Relaxed structures from a DFT study of a Si dangling bond (backed by two Si and one Ge, a centre of the Pb family) near the interface of SiO2 on Si0.5Ge0.5(001) strained to Si

They can include metastable forms and reference structures, such as a clean host or a free molecule. Learned potentials proposed many of the starting structures, and made any amorphous part.

A reaction's end (FGe44H7O70Si89), relaxed in r2SCAN:
211
Lattice="10.8886 0 0 0 10.8886 0 0.5626 0.159 30.5215" pbc="T T T"
O 2.865 8.15 0.135
O 8.379 2.66 0.249
Si 4.398 4.139 0.631
Si 1.693 7.076 0.586
Si 3.937 9.312 0.624
Si 1.318 1.23 0.706
Si 9.139 9.095 0.742
Si 7.283 1.535 0.758
Si 9.449 3.772 0.838
Si 7.501 7.34 0.754
Si 2.799 5.385 1.867
Ge 5.621 8.22 1.938
Ge 5.723 2.792 2.046
Si 8.313 5.487 1.991
Ge 0.139 8.223 1.96
Si 2.813 10.87 2
Si 8.278 10.812 2.112
Ge 0.105 2.622 2.175
Ge 4.205 6.756 3.302
Ge 4.219 1.381 3.356
Si 1.532 4.074 3.392
Ge 9.713 6.784 3.424
Si 1.49 9.546 3.426
Si 7.022 4.153 3.47
Si 6.879 9.545 3.479
Ge 9.617 1.255 3.556
Si 2.877 8.167 4.737
Si 2.888 2.758 4.785
Ge 0.171 5.389 4.847
Ge 5.556 5.427 4.827
Si 8.306 8.185 4.79
Si 8.322 2.757 4.852
Ge 0.145 10.801 4.926
Ge 5.533 10.89 4.866
Ge 1.547 1.377 6.22
Ge 6.963 1.388 6.243
Si 4.194 4.078 6.233
Ge 1.569 6.81 6.21
Ge 6.974 6.818 6.218
Si 4.156 9.502 6.212
Si 9.664 4.06 6.253
Si 9.611 9.478 6.269
Si 2.869 5.417 7.638
Si 8.3 5.402 7.613
Ge 0.149 8.162 7.637
Ge 5.577 8.207 7.63
Si 2.839 10.846 7.617
Si 8.29 10.861 7.64
Ge 0.16 2.739 7.662
Ge 5.584 2.766 7.652
Ge 4.177 1.35 9.006
Ge 9.649 6.76 9.025
Si 1.513 9.523 9.039
Si 6.949 9.544 9.049
Ge 9.635 1.345 9.061
Si 1.547 4.079 9.052
Si 6.984 4.091 9.053
Ge 4.205 6.803 9.056
Si 2.887 2.738 10.439
Si 2.855 8.205 10.447
Si 8.302 8.165 10.388
Ge 5.547 10.887 10.439
Si 8.305 2.753 10.466
Ge 5.604 5.411 10.468
Ge 11.032 5.382 10.452
Ge 11.031 10.841 10.467
Ge 1.538 6.782 11.844
Si 9.605 9.478 11.804
Ge 1.562 1.355 11.851
Ge 6.904 1.405 11.862
Si 4.22 4.063 11.861
Si 9.662 4.065 11.88
Ge 7.008 6.811 11.861
Si 4.17 9.567 11.853
Si 8.218 10.804 13.141
Si 2.904 5.402 13.244
Ge 10.964 8.125 13.213
Ge 5.585 8.237 13.194
Ge 11.067 2.725 13.26
Si 8.342 5.417 13.284
Si 2.87 10.888 13.319
Ge 5.558 2.791 13.376
Ge 9.587 1.244 14.478
Ge 4.275 6.825 14.612
Si 1.466 9.454 14.563
Si 6.937 9.53 14.642
Si 1.591 4.07 14.651
Si 7.018 4.149 14.74
Ge 4.171 1.389 14.832
Ge 9.646 6.781 14.756
Si 10.923 10.738 15.845
Si 8.379 2.662 15.954
Si 2.807 8.142 15.951
Ge 11.131 5.388 16.088
Ge 5.816 5.704 16.13
Si 8.271 8.237 16.075
Ge 5.659 10.876 16.148
Si 3.014 2.991 16.226
O 1.007 0.976 16.522
Si 10.056 3.635 17.253
Si 4.045 9.558 17.3
Si 7.327 1.173 17.413
Si 4.227 4.596 17.367
Si 1.827 6.578 17.403
Si 9.443 9.76 17.358
Si 0.777 2.032 17.724
O 2.274 2.676 17.713
Ge 6.932 7.204 17.768
O 3.068 5.636 17.917
F 3.015 10.668 17.909
O 8.424 10.94 17.913
H 9.593 4.044 18.588
O 6.81 2.016 18.712
O 4.998 3.963 18.655
O 1.104 7.201 18.721
O 10.009 8.97 18.681
Si 5.332 8.565 18.944
O 11.225 1.198 19.047
Si 6.315 3.399 19.394
O 7.523 4.489 19.434
Si 10.631 7.675 19.442
O 9.583 6.424 19.456
H 2.614 10.161 19.632
Si 8 6.041 19.655
O 5.938 9.871 19.755
O 4.889 7.475 20.091
O 2.942 9.588 20.335
Si 10.902 1.279 20.628
O 5.856 3.073 20.894
O 11.003 8.155 20.941
O 9.313 1.231 20.985
O 0.671 2.648 21.145
H 2.743 10.086 21.134
O 7.757 6.337 21.248
Si 5.635 10.414 21.259
O 0.656 10.827 21.296
O 4.616 0.778 21.375
O 3.262 2.981 21.525
Si 4.624 7.661 21.685
Si 4.716 2.348 21.772
O 7.024 10.977 21.842
O 1.609 5.001 21.89
Si 10.89 9.456 21.89
O 3.094 7.279 22.034
Si 8.579 0.303 22.111
Si 1.783 3.381 22.055
O 5.048 9.171 22.127
O 9.312 9.746 22.126
O 5.547 6.641 22.534
Si 7.056 6.102 22.697
Si 2.354 6.088 22.831
O 7.048 4.539 23.151
O 5.212 2.562 23.3
O 0.758 9.178 23.28
O 8.751 1 23.551
O 1.496 2.855 23.554
O 3.469 5.228 23.629
O 1.355 6.712 23.931
O 7.772 6.96 23.872
Si 6.234 3.516 24.122
H 1.968 3.241 24.3
Si 0.688 8.081 24.463
O 10.057 7.759 24.827
Si 8.106 1.212 25.01
O 7.212 2.562 24.983
O 5.381 4.408 25.173
Si 3.937 5.121 25.161
Si 8.613 7.214 25.229
O 7.213 10.794 25.415
O 2.786 4.182 25.824
O 4.029 6.58 25.835
O 1.428 8.659 25.758
O 9.338 1.432 26.033
O 8.743 5.804 26.032
O 7.959 8.352 26.188
O 5.444 8.832 26.199
Si 6.892 9.551 26.416
H 2.863 10.636 26.411
O 0.783 2.673 26.661
Si 4.555 7.667 26.915
Si 2.176 9.456 26.947
Si 2.058 3.552 27.121
Si 10.179 2.228 27.151
O 9.388 3.606 27.502
Si 8.99 5.183 27.507
O 3.273 8.414 27.572
O 3.138 2.608 27.862
O 5.298 4.161 27.921
O 6.926 10.172 27.919
O 5.433 6.842 28.01
O 1.643 4.774 28.083
O 1.097 9.944 28.055
O 5.409 1.458 28.248
O 10.202 6.033 28.204
O 7.62 5.346 28.344
O 10.372 1.185 28.384
Si 4.593 2.824 28.527
Si 6.034 5.454 28.596
Si 6.175 0.232 28.994
Si 0.603 5.529 29.058
Si 11.033 10.757 29.077
O 9.917 9.743 29.686
O 1.422 6.722 29.779
H 7.761 7.271 29.845
O 5.108 10.216 29.816
O 7.263 0.911 29.971
O 4.452 3.122 30.114
O 10.934 4.462 30.125
H 2.446 2.293 30.228
O 5.755 5.391 30.2
O 0.969 0.315 30.39

A reaction's end (FGe44H7O70Si89), relaxed in r2SCAN:
211
Lattice="10.8886 0 0 0 10.8886 0 0.5626 0.159 30.5215" pbc="T T T"
O 2.865 8.152 0.134
O 8.379 2.66 0.249
Si 4.398 4.136 0.633
Si 1.694 7.076 0.587
Si 3.937 9.313 0.624
Si 1.319 1.232 0.707
Si 9.14 9.093 0.745
Si 7.284 1.534 0.76
Si 9.449 3.772 0.84
Si 7.501 7.341 0.756
Si 2.8 5.386 1.867
Ge 5.621 8.221 1.939
Ge 5.724 2.792 2.048
Si 8.313 5.489 1.992
Ge 0.141 8.224 1.962
Si 2.814 10.872 2.001
Si 8.28 10.813 2.113
Ge 0.104 2.622 2.177
Ge 4.205 6.758 3.303
Ge 4.218 1.383 3.358
Si 1.532 4.076 3.393
Ge 9.712 6.786 3.426
Si 1.49 9.549 3.427
Si 7.022 4.155 3.471
Si 6.879 9.547 3.48
Ge 9.617 1.257 3.558
Si 2.877 8.171 4.739
Si 2.888 2.762 4.786
Ge 0.172 5.392 4.848
Ge 5.556 5.431 4.829
Si 8.306 8.189 4.791
Si 8.322 2.761 4.853
Ge 0.145 10.805 4.927
Ge 5.533 10.894 4.867
Ge 1.547 1.382 6.221
Ge 6.962 1.392 6.245
Si 4.194 4.082 6.234
Ge 1.568 6.815 6.21
Ge 6.973 6.823 6.219
Si 4.156 9.508 6.214
Si 9.664 4.065 6.255
Si 9.611 9.482 6.27
Si 2.87 5.423 7.639
Si 8.3 5.408 7.614
Ge 0.149 8.168 7.638
Ge 5.578 8.213 7.63
Si 2.84 10.854 7.619
Si 8.29 10.866 7.641
Ge 0.161 2.745 7.663
Ge 5.584 2.772 7.653
Ge 4.176 1.36 9.01
Ge 9.648 6.767 9.027
Si 1.514 9.53 9.039
Si 6.948 9.551 9.049
Ge 9.634 1.351 9.062
Si 1.546 4.087 9.053
Si 6.984 4.097 9.053
Ge 4.205 6.81 9.057
Si 2.887 2.751 10.444
Si 2.855 8.213 10.447
Si 8.301 8.173 10.39
Ge 5.547 10.895 10.441
Si 8.304 2.76 10.466
Ge 5.603 5.419 10.467
Ge 11.032 5.39 10.454
Ge 11.032 10.849 10.467
Ge 1.539 6.792 11.844
Si 9.606 9.488 11.802
Ge 1.563 1.364 11.852
Ge 6.902 1.413 11.863
Si 4.219 4.079 11.867
Si 9.661 4.072 11.879
Ge 7.005 6.818 11.861
Si 4.169 9.576 11.854
Si 8.22 10.813 13.14
Ge 10.965 8.136 13.211
Ge 5.583 8.245 13.195
Ge 11.068 2.735 13.259
Si 2.908 5.425 13.253
Si 8.34 5.424 13.281
Si 2.87 10.899 13.322
Ge 5.554 2.799 13.374
Ge 9.586 1.256 14.477
Si 1.595 4.081 14.647
Ge 4.267 6.858 14.632
Si 1.463 9.465 14.563
Si 6.939 9.537 14.638
Si 7.013 4.16 14.736
Ge 9.646 6.79 14.749
Ge 4.175 1.395 14.835
Si 10.921 10.749 15.843
Si 8.372 2.672 15.95
Si 2.804 8.187 15.981
Ge 11.13 5.398 16.08
Ge 5.814 5.715 16.128
Si 8.27 8.24 16.071
Ge 5.658 10.872 16.144
Si 3.015 3.001 16.225
O 1.013 0.98 16.521
Si 10.051 3.647 17.242
Si 4.032 9.612 17.347
Si 7.322 1.175 17.402
Si 4.227 4.606 17.365
Si 1.826 6.589 17.392
Si 9.438 9.767 17.352
Si 0.773 2.046 17.712
O 2.262 2.703 17.708
Ge 6.933 7.206 17.769
O 3.069 5.652 17.913
F 3.103 10.797 17.929
O 8.421 10.944 17.91
H 9.591 4.058 18.578
O 6.801 2.018 18.7
O 4.992 3.975 18.657
O 1.099 7.19 18.729
O 9.997 8.966 18.678
Si 5.33 8.565 18.941
O 11.205 1.219 19.033
Si 6.305 3.394 19.391
O 7.516 4.482 19.446
Si 10.616 7.669 19.431
O 9.575 6.423 19.479
Si 7.986 6.036 19.659
O 5.926 9.866 19.768
O 4.909 7.465 20.096
O 2.925 9.33 20.134
H 2.332 8.59 20.307
H 2.4 10.126 20.276
Si 10.899 1.277 20.614
O 5.842 3.051 20.886
O 11.057 8.167 20.917
O 9.316 1.225 20.988
O 0.666 2.636 21.154
O 0.671 10.806 21.242
O 7.745 6.335 21.253
Si 5.627 10.406 21.27
O 4.59 0.755 21.362
O 3.254 2.974 21.529
Si 4.639 7.654 21.691
Si 4.703 2.324 21.763
O 7.014 10.986 21.849
O 1.599 4.99 21.897
Si 10.889 9.461 21.879
O 3.097 7.253 22.002
Si 8.574 0.294 22.104
Si 1.777 3.369 22.063
O 5.064 9.157 22.142
O 9.307 9.733 22.085
O 5.542 6.628 22.552
Si 7.052 6.089 22.703
Si 2.356 6.077 22.829
O 7.042 4.522 23.145
O 5.209 2.535 23.29
O 0.735 9.187 23.278
O 8.769 0.964 23.554
O 1.489 2.849 23.563
O 3.468 5.223 23.63
O 1.364 6.728 23.919
O 7.774 6.943 23.876
Si 6.229 3.493 24.11
H 1.964 3.233 24.308
Si 0.684 8.086 24.46
O 10.059 7.746 24.829
Si 8.114 1.195 25.007
O 7.217 2.542 24.964
O 5.376 4.38 25.166
Si 3.94 5.108 25.161
Si 8.614 7.202 25.233
O 7.22 10.78 25.417
O 2.782 4.179 25.825
O 4.044 6.567 25.833
O 1.426 8.669 25.751
O 9.342 1.427 26.031
O 8.745 5.792 26.035
O 7.96 8.34 26.191
O 5.446 8.825 26.202
Si 6.895 9.541 26.42
H 2.872 10.632 26.419
O 0.784 2.669 26.666
Si 4.558 7.659 26.915
Si 2.179 9.453 26.947
Si 2.06 3.548 27.125
Si 10.181 2.222 27.153
O 9.387 3.598 27.506
Si 8.993 5.175 27.512
O 3.269 8.4 27.564
O 3.143 2.604 27.86
O 5.302 4.159 27.921
O 6.929 10.166 27.921
O 5.436 6.839 28.013
O 1.647 4.769 28.088
O 1.101 9.938 28.056
O 5.414 1.456 28.247
O 10.206 6.026 28.203
O 7.623 5.342 28.349
O 10.372 1.177 28.383
Si 4.597 2.821 28.527
Si 6.037 5.45 28.599
Si 6.178 0.229 28.994
Si 0.606 5.526 29.06
Si 11.036 10.752 29.079
O 9.921 9.738 29.688
O 1.423 6.722 29.779
H 7.761 7.273 29.846
O 5.108 10.216 29.815
O 7.265 0.909 29.972
O 4.454 3.119 30.114
O 10.934 4.461 30.127
H 2.445 2.296 30.229
O 5.757 5.388 30.202
O 0.973 0.314 30.389

A reaction's end (FGe44H7O70Si89), relaxed in r2SCAN:
211
Lattice="10.8886 0 0 0 10.8886 0 0.5626 0.159 30.5215" pbc="T T T"
O 2.867 8.155 0.135
O 8.381 2.666 0.25
Si 4.406 4.141 0.631
Si 1.695 7.079 0.586
Si 3.935 9.318 0.626
Si 1.321 1.238 0.708
Si 7.504 7.346 0.749
Si 9.142 9.101 0.738
Si 7.286 1.542 0.763
Si 9.454 3.778 0.836
Si 2.804 5.389 1.863
Ge 5.625 8.225 1.935
Si 8.316 5.494 1.987
Ge 0.141 8.229 1.957
Si 2.812 10.874 2.003
Ge 5.726 2.797 2.051
Si 8.282 10.817 2.112
Ge 0.107 2.628 2.175
Ge 4.209 6.76 3.298
Ge 4.221 1.385 3.357
Si 1.537 4.08 3.39
Ge 9.715 6.789 3.422
Si 1.49 9.549 3.426
Si 7.027 4.16 3.468
Si 6.881 9.549 3.478
Ge 9.622 1.26 3.555
Si 2.879 8.17 4.733
Si 2.891 2.763 4.785
Si 8.324 2.761 4.848
Ge 0.173 5.394 4.844
Ge 5.559 5.433 4.825
Si 8.308 8.189 4.789
Ge 0.147 10.805 4.925
Ge 5.535 10.893 4.865
Ge 1.55 1.381 6.219
Ge 6.966 1.392 6.239
Si 4.198 4.083 6.231
Si 9.665 4.064 6.249
Ge 1.572 6.814 6.205
Ge 6.976 6.822 6.217
Si 4.156 9.505 6.209
Si 9.613 9.482 6.267
Ge 5.589 2.771 7.649
Si 2.871 5.421 7.634
Si 8.302 5.403 7.61
Ge 0.153 8.167 7.632
Ge 5.577 8.21 7.626
Si 2.842 10.85 7.616
Si 8.291 10.864 7.637
Ge 0.158 2.741 7.658
Ge 4.186 1.352 9.001
Si 1.546 4.08 9.042
Ge 9.652 6.763 9.017
Si 1.513 9.529 9.037
Si 6.949 9.548 9.043
Ge 9.633 1.347 9.061
Si 6.987 4.092 9.053
Ge 4.205 6.806 9.054
Si 2.886 2.737 10.423
Ge 11.035 5.385 10.443
Si 2.857 8.213 10.443
Si 8.302 8.166 10.376
Ge 5.555 10.891 10.442
Si 8.304 2.752 10.471
Ge 5.604 5.413 10.465
Ge 11.027 10.842 10.468
Ge 1.57 1.355 11.841
Si 4.214 4.057 11.845
Ge 1.539 6.788 11.832
Si 9.595 9.477 11.8
Ge 6.91 1.4 11.878
Si 9.667 4.069 11.873
Ge 7.011 6.817 11.852
Si 4.172 9.575 11.852
Ge 11.091 2.738 13.246
Si 2.914 5.412 13.223
Ge 10.954 8.12 13.2
Ge 5.598 8.253 13.186
Si 8.226 10.795 13.164
Si 8.34 5.416 13.271
Si 2.869 10.893 13.322
Ge 5.53 2.781 13.37
Ge 9.624 1.251 14.468
Si 1.459 9.446 14.547
Si 1.611 4.09 14.639
Ge 4.288 6.83 14.587
Si 6.996 4.147 14.704
Ge 9.639 6.78 14.748
Si 6.916 9.541 14.673
Ge 4.156 1.387 14.859
Si 10.91 10.707 15.849
Si 8.331 2.632 15.891
Si 2.8 8.116 15.92
Ge 11.123 5.381 16.071
Ge 5.814 5.698 16.108
Si 8.251 8.214 16.08
Si 3.01 3.019 16.247
Ge 5.606 10.858 16.204
O 1.048 0.843 16.652
Si 9.981 3.632 17.172
Si 3.985 9.494 17.347
Si 7.317 1.168 17.405
Si 4.258 4.604 17.392
Si 1.83 6.56 17.384
Si 9.421 9.733 17.356
H 2.185 10.856 17.622
Si 0.689 2.054 17.704
O 2.158 2.744 17.672
Ge 6.955 7.154 17.789
O 3.079 5.638 17.912
O 8.413 10.925 17.894
O 2.9 10.476 18.174
H 9.541 4.029 18.519
H 3.677 0.793 18.713
O 6.941 2.09 18.686
O 5.106 4.094 18.679
O 1.122 7.213 18.694
O 10.006 8.962 18.683
F 4.304 1.511 18.857
Si 5.343 8.517 18.927
O 11.153 1.27 19.051
Si 6.363 3.407 19.42
Si 10.659 7.677 19.44
O 9.621 6.42 19.482
O 7.585 4.483 19.557
Si 8.042 6.038 19.701
O 5.864 9.844 19.766
O 4.781 7.476 20.069
Si 10.909 1.255 20.645
O 5.868 3.003 20.886
O 11.082 8.15 20.926
O 9.324 1.179 21.015
O 0.665 2.612 21.198
O 0.71 10.792 21.231
O 7.784 6.408 21.278
Si 5.63 10.367 21.293
O 4.627 0.72 21.483
O 3.269 2.956 21.522
Si 4.583 7.612 21.677
Si 4.717 2.309 21.772
O 7.058 10.845 21.849
O 1.593 4.956 21.917
Si 10.965 9.448 21.884
O 3.048 7.247 22.018
Si 8.603 0.236 22.13
Si 1.797 3.338 22.082
O 4.983 9.122 22.111
O 9.385 9.707 22.15
O 5.523 6.588 22.489
Si 7.049 6.11 22.7
Si 2.326 6.059 22.844
O 7.07 4.542 23.133
O 5.214 2.579 23.297
O 0.824 9.168 23.28
O 8.741 0.954 23.563
O 1.544 2.815 23.588
O 3.465 5.229 23.639
O 1.331 6.686 23.944
O 7.694 6.978 23.906
Si 6.247 3.525 24.106
H 2.035 3.201 24.321
Si 0.675 8.07 24.455
O 10.02 7.779 24.747
Si 8.104 1.211 25.015
O 7.227 2.571 24.967
O 5.405 4.429 25.159
Si 3.952 5.123 25.163
Si 8.598 7.233 25.222
O 7.199 10.809 25.442
O 2.816 4.174 25.837
O 4.035 6.584 25.835
O 1.369 8.612 25.792
O 9.341 1.438 26.033
O 8.764 5.826 26.025
O 7.974 8.37 26.202
O 5.451 8.833 26.211
H 2.825 10.608 26.347
Si 6.894 9.557 26.433
O 0.789 2.68 26.661
Si 4.552 7.672 26.919
Si 2.153 9.444 26.934
Si 10.183 2.239 27.147
Si 2.065 3.555 27.124
O 9.392 3.619 27.492
Si 8.995 5.196 27.498
O 3.266 8.42 27.562
O 3.134 2.607 27.878
O 5.295 4.164 27.92
O 6.929 10.169 27.94
O 5.422 6.846 28.02
O 1.644 4.783 28.077
O 1.103 9.961 28.056
O 5.413 1.462 28.246
O 10.202 6.041 28.209
O 7.618 5.357 28.325
O 10.372 1.199 28.384
Si 4.595 2.825 28.529
Si 6.034 5.457 28.592
Si 6.174 0.239 29.001
Si 0.605 5.534 29.055
Si 11.035 10.771 29.076
O 9.92 9.754 29.684
O 1.425 6.726 29.779
H 7.763 7.274 29.841
O 5.101 10.23 29.822
O 7.259 0.921 29.978
O 4.463 3.121 30.118
O 10.94 4.463 30.122
H 2.455 2.301 30.236
O 5.768 5.389 30.199
O 0.969 0.328 30.391

A reaction's end (FGe44H5O69Si89), relaxed in r2SCAN:
208
Lattice="10.8886 0 0 0 10.8886 0 0.5626 0.159 30.5215" pbc="T T T"
O 2.866 8.154 0.137
O 8.38 2.663 0.252
Si 4.4 4.141 0.63
Si 1.694 7.079 0.588
Si 3.938 9.316 0.627
Si 1.319 1.234 0.707
Si 9.141 9.098 0.745
Si 7.284 1.537 0.762
Si 9.449 3.777 0.84
Si 7.502 7.344 0.758
Si 2.801 5.389 1.868
Ge 5.622 8.224 1.942
Ge 5.722 2.794 2.048
Si 8.313 5.491 1.995
Ge 0.14 8.226 1.963
Si 2.812 10.873 2.003
Si 8.28 10.815 2.116
Ge 0.106 2.627 2.176
Ge 4.206 6.76 3.306
Ge 4.219 1.384 3.36
Si 1.534 4.078 3.395
Ge 9.713 6.787 3.428
Si 1.49 9.549 3.43
Si 7.021 4.156 3.472
Si 6.88 9.549 3.483
Ge 9.62 1.26 3.559
Si 2.877 8.171 4.742
Si 2.889 2.762 4.789
Ge 5.556 5.43 4.831
Si 8.307 8.188 4.794
Si 8.322 2.761 4.855
Ge 0.172 5.392 4.851
Ge 0.145 10.805 4.929
Ge 5.532 10.894 4.87
Ge 1.548 1.38 6.224
Ge 6.963 1.392 6.248
Si 4.194 4.082 6.237
Ge 1.569 6.814 6.214
Ge 6.974 6.821 6.223
Si 4.155 9.507 6.218
Si 9.664 4.064 6.258
Si 9.611 9.482 6.273
Si 2.869 5.42 7.643
Si 8.3 5.406 7.62
Ge 0.149 8.167 7.642
Ge 5.577 8.211 7.633
Si 2.839 10.851 7.626
Si 8.289 10.864 7.644
Ge 0.16 2.741 7.666
Ge 5.584 2.771 7.658
Ge 4.178 1.357 9.015
Ge 9.649 6.765 9.032
Si 1.51 9.528 9.047
Ge 9.633 1.348 9.066
Si 1.547 4.081 9.056
Si 6.983 4.095 9.06
Ge 4.204 6.807 9.061
Si 6.948 9.548 9.053
Si 2.886 2.745 10.448
Si 8.3 8.17 10.395
Ge 5.549 10.892 10.447
Si 8.304 2.756 10.472
Ge 5.602 5.416 10.474
Ge 11.032 5.383 10.456
Si 2.855 8.209 10.452
Ge 11.025 10.844 10.477
Ge 1.54 6.783 11.846
Si 9.596 9.482 11.817
Ge 1.56 1.359 11.857
Ge 6.908 1.405 11.872
Si 4.22 4.071 11.871
Si 9.663 4.067 11.885
Ge 7.007 6.815 11.869
Si 4.169 9.573 11.858
Ge 10.96 8.121 13.211
Ge 5.587 8.248 13.2
Si 8.213 10.807 13.167
Ge 11.067 2.728 13.268
Si 2.908 5.415 13.256
Si 8.341 5.418 13.288
Si 2.865 10.891 13.325
Ge 5.558 2.792 13.379
Ge 9.593 1.248 14.497
Ge 4.274 6.85 14.625
Si 1.457 9.451 14.559
Si 1.591 4.077 14.655
Si 7.02 4.147 14.743
Si 6.916 9.541 14.671
Ge 4.168 1.394 14.834
Ge 9.644 6.782 14.76
Si 10.93 10.732 15.858
Si 8.375 2.661 15.968
Si 2.8 8.166 15.966
Ge 11.127 5.386 16.093
Ge 5.819 5.707 16.122
Si 8.276 8.244 16.08
Si 3.019 2.997 16.225
Ge 5.62 10.88 16.187
O 1.059 0.935 16.531
Si 10.076 3.615 17.251
Si 7.319 1.168 17.424
Si 4.235 4.6 17.363
Si 1.83 6.578 17.395
Si 4 9.572 17.368
Si 9.447 9.76 17.376
Si 0.802 2.008 17.717
O 2.29 2.67 17.713
Ge 6.959 7.178 17.767
O 3.073 5.638 17.911
O 8.414 10.93 17.92
F 3.006 10.579 18.148
O 5.02 3.975 18.646
H 9.639 4.016 18.599
O 6.814 2.01 18.729
O 1.118 7.208 18.716
O 10.002 8.961 18.701
Si 5.361 8.535 18.911
O 11.207 1.191 19.027
Si 6.33 3.405 19.393
O 7.553 4.479 19.428
O 9.606 6.415 19.476
Si 10.648 7.67 19.451
Si 8.024 6.03 19.659
O 5.941 9.845 19.739
O 4.8 7.504 20.066
Si 10.941 1.232 20.618
O 5.868 3.108 20.897
O 11.062 8.135 20.943
O 9.352 1.179 20.994
O 0.695 2.606 21.144
O 7.749 6.337 21.244
Si 5.654 10.409 21.238
O 0.721 10.777 21.248
O 4.664 0.791 21.304
O 3.278 2.979 21.52
Si 4.588 7.665 21.67
Si 4.733 2.347 21.751
O 7.058 10.894 21.847
O 1.603 4.972 21.897
Si 10.954 9.441 21.892
O 3.059 7.269 22.009
Si 8.614 0.257 22.117
Si 1.794 3.351 22.055
O 4.952 9.198 22.067
O 9.373 9.715 22.146
O 5.541 6.675 22.512
Si 7.041 6.112 22.692
Si 2.342 6.071 22.826
O 7.02 4.551 23.145
O 5.228 2.533 23.284
O 0.805 9.164 23.293
O 8.754 0.974 23.551
O 1.516 2.827 23.556
O 3.482 5.239 23.619
O 1.35 6.688 23.936
O 7.748 6.965 23.874
Si 6.229 3.505 24.112
H 1.974 3.227 24.302
Si 0.689 8.063 24.465
O 10.046 7.754 24.791
Si 8.111 1.209 25.006
O 7.227 2.565 24.965
O 5.365 4.378 25.169
Si 3.936 5.119 25.155
Si 8.607 7.218 25.221
O 7.209 10.8 25.422
O 2.772 4.196 25.817
O 4.046 6.575 25.832
O 1.402 8.614 25.788
O 9.342 1.433 26.029
O 8.743 5.81 26.028
O 7.967 8.36 26.184
O 5.45 8.831 26.201
Si 6.895 9.553 26.42
H 2.844 10.609 26.379
O 0.786 2.675 26.663
Si 4.561 7.665 26.916
Si 2.168 9.439 26.947
Si 10.181 2.229 27.149
Si 2.06 3.556 27.119
O 9.389 3.608 27.496
Si 8.995 5.186 27.502
O 3.278 8.408 27.57
O 3.148 2.614 27.848
O 5.311 4.163 27.921
O 6.929 10.171 27.924
O 5.44 6.844 28.013
O 1.649 4.771 28.091
O 1.105 9.945 28.062
O 10.211 6.034 28.195
O 5.414 1.46 28.25
O 7.629 5.352 28.345
O 10.373 1.185 28.381
Si 4.599 2.828 28.523
Si 6.043 5.456 28.598
Si 6.178 0.233 28.997
Si 0.606 5.532 29.058
Si 11.035 10.759 29.079
O 9.919 9.745 29.688
O 1.424 6.725 29.78
H 7.762 7.275 29.849
O 5.109 10.22 29.819
O 7.266 0.912 29.975
O 4.451 3.128 30.11
O 10.928 4.469 30.125
H 2.45 2.293 30.227
O 5.763 5.392 30.202
O 0.966 0.321 30.393
